Calculated properties

HSE06 ΔSCF on r2SCAN geometries predicts that a metal with a share of the trapped electrons at an O vacancy holding one H (charge -1; with two electrons trapped on metals) in amorphous In-Ga-Zn-O (In:Ga:Zn = 3:1:1) (remark: not checked against measurements; a learned potential made the glass; most sites may ionize in a larger cell; some sites include a lasting rearrangement of the glass; most sites are probably less stable than at charge +1) has a scatter (1σ) of the core-level In 3d binding-energy shift (over 33 sites where that is In) of 0.26 eV and a scatter (1σ) of the core-level Zn 2p binding-energy shift (over 5 sites where that is Zn) of 0.18 eV.
LAK ΔSCF on r2SCAN geometries gives a metal with a share of the trapped electrons at an O vacancy holding one H (charge -1; with two electrons trapped on metals) in amorphous In-Ga-Zn-O (In:Ga:Zn = 1:3:6) (remark: not checked against measurements; a learned potential made the glass; most sites may ionize in a larger cell; some sites aren't minima in HSE06; some sites include a lasting rearrangement of the glass; most sites are probably less stable than at charge +1) a scatter (1σ) of the core-level In 3d binding-energy shift (over 8 sites where that is In) of 0.31 eV.